DFT results

Task: estimate the r²SCAN result for YNbAl (P4/nmm).
Answer: shortest Nb–Al distance 2.83 Å and shortest Y–Al distance 3.01 Å

Task: estimate the r²SCAN result for NiCu3Al6 (P3m1).
Answer: shortest Ni–Al distance 2.39 Å and shortest Cu–Al distance 2.42 Å